Computed values

Sc₃Ag₂In (space group P4/mmm, No. 123) by r2SCAN => volume 20.8 Å³/atom
vacancy-ordered double perovskite rubidium hexachlorotitanate by HSE06 => theoretical band gap 3.45 eV